TiCu₂Al [P4/mmm] by hybrid DFT (HSE06) -> calculated band gap 0.00 eV
Hf₂BAs [Cmcm] by DFT (r2SCAN) -> calculated band gap 0.00 eV
cubic perovskite TlNiF₃ [Pm3̄m] by sX-LDA (remark: not the ground state) -> calculated band gap 4.58 eV
Cu4SrCS [P-6m2] by DFT (PBEsol) -> calculated band gap 0.00 eV
NpPt [Cmcm], +3% biaxial strain in the (001) plane by DFT (r2SCAN) -> calculated band gap 0.00 eV
CoRuCuAl2 [P4mm] by HSE03 -> calculated band gap 0.00 eV
TaW6Ru [P4/mmm] by optB88-vdW+SOC -> calculated band gap 0.00 eV
Zr₅NbC₅ [C2/m], -0.75% uniaxial strain along [001] by optB88-vdW -> calculated band gap 0.00 eV